First-principles data

Crystal & Space group & System & Theory & Result \\
\hline
BaSn$_{2}$Ge$_{2}$ & I4/mmm, tetragonal & Sr$_{\mathrm{Ba}}$, 1 in 5 & optB88-vdW & density of states within about 0.4 eV of the Fermi level 0.389 states/eV per atom \\
Nb5GaSb2 & C2/c & neutral Sb-on-Ga antisite, 32-atom cell & HSE06 hybrid DFT & density of states within about 0.4 eV of the Fermi level 0.436 states/eV per atom \\
B2 PdCu & - & - & DFT-LDA & density of states within about 0.4 eV of the Fermi level 1.130 states/eV per atom \\
ZrSnS$_{2}$Te$_{2}$ & P3m1, trigonal & Fe$_{\mathrm{Sn}}$ (next to 6 Te), 1 in 8 & r²SCAN+rVV10 & density of states within about 0.4 eV of the Fermi level 0.342 states/eV per atom; spin polarisation near the Fermi level -5.57 %; largest spin moment on one atom 3.076 μB \\
MoSi & P4/nmm & neutral Si vacancy, 32-atom cell & HISS & density of states within about 0.4 eV of the Fermi level 0.284 states/eV per atom \\
hcp Co & P63/mmc & Ge substituting for Co, 6.25% Ge & r²SCAN-L & density of states within about 0.4 eV of the Fermi level 0.900 states/eV per atom; spin polarisation near the Fermi level -58.96 %; net spin moment of the cell 23.12 μB; largest spin moment on one atom 1.653 μB \\
Au$_{3}$SnSb$_{2}$ & I4/mmm, tetragonal & Sb$_{\mathrm{Au}}^{0}$ (next to 5 Sb and 1 Sn), 30-atom cell & DFT-LDA & density of states within about 0.4 eV of the Fermi level 0.433 states/eV per atom \\
SnGe$_{5}$Si$_{2}$ & P3m1, trigonal & As$_{\mathrm{Si}}$ (site 4 of 4), 1 in 12 & DFT (PBEsol) & density of states within about 0.4 eV of the Fermi level 0.174 states/eV per atom \\